unsupported 8-cation-layer Hf₀.₅Zr₀.₅O₂ (110) slab cleaved from the tetragonal P42/nmc phase, indexing cell: 3.6 × 3.6 × 5.2 Å, cation order: alternating Hf/Zr planes, H₂O coverage: 2 per 26 Å² cell on each face / HSE06 on r2SCAN+rVV10 geometries (remark: the same calculation in r2SCAN+rVV10 missed its lab check; the bare film is only metastable; it may have no barrier to the lower form; only metastable) / energy change from the bare film (per H2O taken up, negative if favorable): -1.438 eV